{"compound": "orthorhombic Ba₂SiO₄", "space_group": "Pnma, no. 62", "system": "2 GPa", "method": "PBE+D3(BJ)", "computed band gap [eV]": 5.00}
{"compound": "Ba₂ZnBiSb", "space_group": "Ima2, no. 46", "method": "PBE0@PBE", "computed band gap [eV]": 1.24}
{"compound": "SnCSi₆", "space_group": "P4̄2m, no. 111", "method": "B3PW91", "computed band gap [eV]": 0.98}
{"compound": "AgGaSeTe", "space_group": "Cc, no. 9", "system": "(001) plane strained biaxially by -2.4%", "method": "HSE06@PBE", "computed band gap [eV]": 1.20}
{"compound": "Nb₃C₂", "space_group": "P6₃/mmc, no. 194", "system": "with the lattice vectors of Zr₃C₂", "method": "optB88-vdW", "computed band gap [eV]": 0.00}
{"compound": "CoFe", "space_group": "Pm3̄m, no. 221", "system": "-2% uniaxial strain parallel to [111]", "method": "LDA", "computed band gap [eV]": 0.00, "observed": "unstrained CoFe (phase not stated): band gap 0 eV (metallic, no gap)"}
{"compound": "PbSi₄C₅", "space_group": "I4̄, no. 82", "method": "HSE06@PBE", "computed band gap [eV]": 2.79}
{"compound": "TlGeI3", "space_group": "R3m", "system": "on the lattice of CsGeI3", "method": "GW (G0W0 from PBE)", "computed band gap [eV]": 1.31}